{"compound": "lead tin oxide Pb2SnO3", "space_group": "P21/m", "method": "LDA", "atomic volume [Å³/atom]": 18.6}
{"compound": "BiSbI6", "system": "sheet", "method": "PBEsol", "unit-cell parameter a [angstrom]": 7.507, "average distance from each atom to its closest neighbor [angstrom]": 3.022, "thickness t measured between outermost atomic centres [angstrom]": 3.573}